DFT results

compound & space group & system & method & result \\
\hline
orthorhombic Si & P222$_1$ & substitutional As impurity (site 7 of 7), substituted fraction x = 1/36 & DFT (PBEsol) & energy of substitution 0.52 eV \\
tetragonal SrRuRhP$_2$ (1 0 0) surface & I$\bar{4}$m2 & film 7.9 angstroms in thickness & r2SCAN meta-GGA & D(E) averaged from about 0.2 eV below to about 0.2 eV above E$_F$ 0.453 states/eV per atom \\
hexagonal Sc$_3$CoIn & P6$_3$/mmc & Fe atom occupying a Co lattice site, substituted fraction x = 1/6 & HSE06 hybrid DFT & energy of substitution 1.37 eV \\
cubic TiNi$_7$ & Fm$\bar{3}$m & Hf atom occupying a Ti lattice site, substituted fraction x = 1/4 & PBEsol+DMFT & largest long-lived d-shell local moment in the paramagnetic state 0.268 μB; largest equal-time local magnetic moment of any d shell 1.620 μB \\